Computed values

CuPt-ordered InGaP2 (R3m), In vacancy, in the growth that favours it most
functional: r2SCAN with HSE06 band edges
formation energy (charge +1, Fermi level at VBM): 1.43 eV
formation energy (charge 0, Fermi level at VBM): 2.57 eV
formation energy (charge -2, Fermi level at VBM): 4.55 eV
formation energy (charge -3, Fermi level at VBM): 5.69 eV

Cu2 Mg1 S4 Si1 (Pmn21), neutral vacant Cu site (Vac_Cu), copper chemical potential at its upper limit
functional: r²SCAN
unrelaxed E_form: 0.82 eV

La5Ge6 (Cmmm), (001) surface, ending in half a plane of La2Ge4 over La3Ge2
functional: r²SCAN
outward relaxation of surface La atoms relative to the slab center: -0.19 angstrom
outward relaxation of surface Ge atoms relative to the slab center: -0.32 angstrom

TaWO5 (tantalum tungsten oxide) (C2/c), (11-1) surface, a half layer of W termination above O
functional: r2SCAN+U
surface energy per unit area: 0.92 J m-2

BaSb2Se4 (P21/c), Co on Sb's site, site 4e at 0.4 0.03 0.59
functional: r2SCAN+rVV10 with HSE06 band edges
unpaired-spin count for q = 0: 2
unpaired-spin count for q = -1: 3
unpaired-spin count for q = -2: 2

zinc-blende BeS (F-43m), substitutional Cu impurity at the Be site (Cu_Be)
functional: r2SCAN with HSE06 band edges
remark: further charges may be stable
zero-phonon line for electron capture in charge state 0: 2.02 eV
lattice reorganization energy λ (e⁻ capture, initial q = 0): 0.24 eV
avg. phonon energy (e⁻ capture at q = 0): 70 meV
Huang–Rhys factor S (lower bound, electron capture, q = 0): 3.4
classical ΔE_b for nonradiative electron capture at charge 0: 3.29 eV
peak emission energy E_em for electron capture at charge 0 (if radiative): 1.78 eV

Pb5Zr2Ti3O15 (lead zirconium titanium oxide) (Pmm2), (100) surface, Zr2Ti3O10 termination above Pb5O5, from the bulk band edges
functional: r²SCAN
ionisation energy: 5.56 eV

O8 Sn1 Te3 (Ia-3), excess electron self-trapped as a small polaron
functional: r²SCAN
trapping energy: 0.46 eV
level position below the CBM: 1.95 eV
lattice distortion energy: 1.49 eV
hopping barrier: 0.46 eV

As1 P1 Sr2 Zn1 (Cmc21), (010) surface, Sr termination above P, from the bulk band edges
functional: HSE
CBM depth below vacuum: 1.48 eV

bixbyite In2O3 (Ia-3), C on O's site next to interstitial F
functional: HSE
remark: C_O–F_i(+2) can rearrange into a lower defect; at or just beyond a band edge in HSE06
ε(2+/0) − E_v: 2.92 eV
E_c − ε(2+/0): -0.32 eV

Ta2IrTe6 (tantalum iridium telluride) (C2/m)
functional: r2SCAN+rVV10
energy cost of exfoliation per unit area (ΔE_exf): 30.6 meV/Å^2
layer exfoliation energy (ΔE_exf): 126 meV per atom
exfoliation energy relative to a lower-energy bulk stacking: 31.3 meV/Å^2
monolayer density of states at the Fermi level: 0.61 per eV per atom
work function of the layer: 5.10 eV

MgZn2BeO4 (magnesium zinc beryllium oxide) (I-42m), (101) surface, a half layer of Be termination above O
functional: r²SCAN
outward relaxation of surface Be atoms relative to the slab center: -0.51 angstrom

Li2HfO3 (lithium hafnium oxide) (C2/c), substitutional Nd impurity at the Li site (Nd_Li), crystallographic site 4e, x/a = 0, y/b = 0.24, z/c = 0.25
functional: r2SCAN with HSE06 band edges
free-to-bound emission linewidth at 300 K (hole capture in charge state +1): 0.66 eV

LiYbAs (lithium ytterbium arsenide) (Pnma), (100) surface, Yb termination above Li
functional: r²SCAN
work function φ: 2.54 eV

Ba2HfO4 (barium hafnium oxide) (I4/mmm), substitutional Al impurity at the Hf site (Al_Hf)
functional: r2SCAN with HSE06 band edges
remark: further charges may be stable
emission linewidth at 300 K for electron capture by the 0 charge state: 0.59 eV

Mn3Sb4(N2H4)2(OH)2S8 (P-1), (001) surface, ending in Sb over S, S, Sb and S, from the bulk band edges
functional: HSE
CBM depth below vacuum: 3.94 eV